NaSrVF6 (#149), neutral native fluorine interstitial, 27-atom cell, chemical potentials of the pure elements; DFT-PBEsol; formation energy: -2.72 eV
TiVPtSe6 (#8), two-dimensional crystal, 2 ML; rVV10; highest spin moment of any atom: 1.088 μ_B
In4Ga3As2Sb5 (#1); DFT-r2SCAN; DOS near E_F (about ±0.4 eV): 0.480 states/eV per atom
HgZn2S3 (#44), (100)-oriented surface, t_film = 7.8 Å; DFT-HSE06; average nearest-neighbor distance: 2.323 Å; distance between the top and bottom atomic planes of the slab: 6.357 Å; shortest nearest-neighbor distance: 2.267 Å
AgIn2Sn2 (#107); DFT-PBEsol; cell length a: 3.249 Å; length of lattice vector c: 22.59 Å; ρ: 8.004 g/cm³; average nearest-neighbor distance: 3.100 Å; shortest nearest-neighbor distance: 2.991 Å
Ga4SeS3 (#12), lead at the gallium position (site 4 of 4), 1 in every 24 substituted; HSE06+D3(BJ); calculated largest energy gap near the Fermi level: 0.788 eV; calculated electronic gap between occupied and empty levels: 0.723 eV; total spin magnetic moment of the cell: 1 μ_B; highest spin moment of any atom: 0.143 μ_B
CaScAu4, film, in (110) orientation,, around 10 Å in thickness; DFT-r2SCAN; DOS near E_F (about ±0.2 eV): 0.553 states/eV per atom
CoNi3Cu2Al6 (#38), neutral copper antisite on the nickel site (site 1 of 3), 24-atom cell, chemical potentials of the pure elements; DFT-PBEsol; formation energy: 0.84 eV
VMoSb4 (#8), rhenium at the molybdenum position, 1 in every 6 substituted; DFT-r2SCAN; cell length a: 10.04 Å; cell length b: 3.621 Å; length of lattice vector c: 8.098 Å; mean dopant-site bond length (CN = 9): 2.863 Å; per-atom volume change ΔV/V_0: -0.279 %
CaAu2AgAl2 (#164), (11-20)-oriented surface, t_film = 8.9 Å; DFT-HSE06; calculated bandgap: 0.00 eV
Pd6SnSb2 (#189); DFT-HSE06; calculated bandgap: 0.00 eV
Zr3Pt2PdZn3 (#157), mercury at the zinc position, 1 in every 9 substituted; TM; DOS near E_F (about ±0.4 eV): 0.635 states/eV per atom
LaScAl2 (Fm-3m), neutral Al vacancy, 64-atom cell; DFT-r2SCAN; DOS near E_F (about ±0.4 eV): 0.501 states/eV per atom
MgBeCd2Te4 (Cm), (010) surface, 4.4 Å film; DFT-HSE06; average nearest-neighbor distance: 2.557 Å; distance between the top and bottom atomic planes of the slab: 3.298 Å; shortest nearest-neighbor distance: 2.346 Å
LaRhAsF (#129), (100)-oriented surface, t_film = 12.0 Å; HISS (remark: doubtful: the average over energy may be far from the value at the Fermi level itself, and can even change the other way); DOS near E_F (about ±0.2 eV): 0.203 states/eV per atom
beta-Sr2SiO4 (P21/c), Cd substituting for Si, 1 in 4; DFT-HSE06; cell length a: 5.763 Å; cell length b: 7.276 Å; length of lattice vector c: 11.12 Å; mean dopant-site bond length (CN = 4): 2.117 Å; per-atom volume change ΔV/V_0: 6.804 %